1. Co on Rh(111)-supported pseudomorphic bilayer Ru (one adatom): r2SCAN+rVV10 (remark: this method missed its lab check on metal adatoms; the slab's magnetism may be an artefact; the added element's arrangement is assumed) adatom binding energy relative to the free atom (negative = bound) -3.888 eV
2. RuAl in Pm-3m, In solute, element-rich limits at μ_i = μ_i(pure element) or where a vacancy formation energy reaches zero, other compounds neglected: DFT (r2SCAN) (remark: this method missed its lab check; this route is in doubt) activation energy for Ru-vacancy-mediated diffusion at equilibrium under Ru-rich conditions, referenced to the most stable site 4.23 eV, equilibrium activation energy for diffusion by the Al vacancy mechanism, relative to its most stable site (Ru-rich limit) 5.51 eV, equilibrium activation energy for diffusion by the Ru vacancy mechanism, relative to its most stable site (Al-rich limit) 2.50 eV, activation energy for Al-vacancy-mediated diffusion at equilibrium under Al-rich conditions, referenced to the most stable site 9.47 eV